Simulation summary

| Compound | Symmetry | System | Theory | Distance between P and its nearest neighbor Se in the +3 charge state [Å] | Phosphorus displacement from the lattice site in the +3 charge state [Å] | Distance between P and its nearest neighbor Se in the +2 charge state [Å] | Phosphorus displacement from the lattice site in the +2 charge state [Å] | Distance between P and its nearest neighbor Se in the +1 charge state [Å] | Phosphorus displacement from the lattice site in the +1 charge state [Å] |
|---|---|---|---|---|---|---|---|---|---|
| MgZnSe2 | P-4m2 | phosphorus on the magnesium site, alloy with an ordered atomic arrangement | DD-RSH-CAM | 2.23 | 0.02 | 2.35 | 0.02 | 2.45 | 0.02 |